We ran HSE06 hybrid DFT on O_{i} in α-alumina in R-3c (charge +2, spin 1, about C1 symmetry, nucleus: O with 4 Al at 1.87 to 2.03 Å, 2.29 Å from the atom with the most spin) (remark: a lower, rearranged state exists; the ground state is unsure) and found that its net p spin on the atom (in its PAW sphere) is 0.067 electrons.
We ran HSE06 hybrid DFT on a nearest-neighbor C_{Si}–H_{i} pair in alpha-quartz silica in P3221 (charge 0, spin 1/2, about C1 symmetry, nucleus: O with 1 C at 1.37 Å and 1 Si at 1.65 Å, 1.37 Å from the atom with the most spin) (remark: this charge is never the stable one) and found that its net p spin on the atom (in its PAW sphere) is 0.061 electrons.
When Sn_{Hf} in monoclinic hafnium oxide (charge -1, spin 1/2, about C1 symmetry, nucleus: O with 3 Hf at 2.12 to 2.19 Å and 1 Sn at 2.31 Å, 2.31 Å from the atom with the most spin) is calculated with HSE06 hybrid DFT (remark: this charge is never the stable one), the net p spin on the atom (in its PAW sphere) is 0.059 electrons.
We ran HSE06 hybrid DFT on a nearest-neighbor F_{O}–N_{O} pair in ZnO (zinc oxide) (charge +1, spin 1/2, about Cs symmetry, nucleus: N with 4 Zn at 1.91 to 2.04 Å, part of the defect and with the most spin) and found that its net p spin on the atom (in its PAW sphere) is 0.451 electrons.
We ran HSE06 hybrid DFT on V_{Si} in β-silicon nitride (charge 0, spin 1, about Cs symmetry, nucleus: N with 3 Si at 1.77 Å, 3.14 Å from the atom with the most spin) and found that its net p spin on the atom (in its PAW sphere) is 0.023 electrons.
When Cu_{Si} in sinoite (disilicon dinitride oxide) (charge 0, spin 3/2, about C1 symmetry, nucleus: N with 2 Si at 1.75 to 1.77 Å and 1 Cu at 1.89 Å, 1.89 Å from the atom with the most spin) is calculated with HSE06 hybrid DFT, the net p spin on the atom (in its PAW sphere) is 0.593 electrons.
When a vacancy of Al in wurtzite AlN in P63mc (charge -1, spin 1, about Cs symmetry, nucleus: N with 4 Al at 1.89 to 1.93 Å, 2.88 Å from the atom with the most spin, mean of 3 alike) is calculated with HSE06 hybrid DFT, the net p spin on the atom (in its PAW sphere) is 0.026 electrons.
We ran HSE06 hybrid DFT on Sc_{In} in bixbyite indium oxide (charge +1, spin 1/2, on the In site with 6 O at a mean 2.19 Å, about C1 symmetry, nucleus: O with 1 Sc at 2.19 Å and 3 In at 2.21 to 2.52 Å, with the most spin) and found that its net p spin on the atom (in its PAW sphere) is 0.603 electrons.
When a nearest-neighbor V_{Ga}–V_{N} pair in GaN (gallium nitride) (charge +2, spin 1, about Cs symmetry, nucleus: N with 3 Ga at 1.92 to 1.93 Å, with the most spin, mean of 2 alike) is calculated with HSE06 hybrid DFT, the net p spin on the atom (in its PAW sphere) is 0.528 electrons.